Calculated properties

IGZO (InGaZnO₄), O recoil, layered, Ga/Zn-ordered structure, axes b < a < c, bonded to 2 Ga and 2 Zn, 182-atom cell at 0 K, kicked about 3° off the line of one of its bonds, towards that neighbour, 3° from pointing at a bonded neighbour, 82° from the c axis, on a line that passes 0.1 Å from the Ga atom 1.9 Å ahead, one trajectory after a recoil of 35.7 eV / RPBE on r2SCAN geometries (remark: not checked against measurements) / stored energy E_stored of the displacement damage after structural relaxation: 5.70 eV